Simulation summary

Calculations on the etch step (*N)SiF3 + H2O(g) → *NH + SiF3(OH)(g) (H2O breaking the last Si-N back bond; once the site has reacted with 2 HF) on β-Si3N4(0001) with 6.0 F and 6.0 NH per nm² (1.50 nm² cell) with r2SCAN+rVV10 (remark: one edge is a state of the slab's back) yield a lowest unoccupied orbital energy ε_LUMO of the slab relative to E_vac (post-step, any volatile product removed) of -1.47 eV.